bct In (+1.5% (001) biaxial strain, out-of-plane dimension fixed) was studied in r2SCAN, where its calculated bandgap equals 0.00 eV. Experimentally, unstrained In (I4/mmm) has a band gap of 0 eV (a metal, no gap).